With LDA, we obtain for CoScF6 in R-3 a magnetization M of 0.50 Bohr magnetons per atom.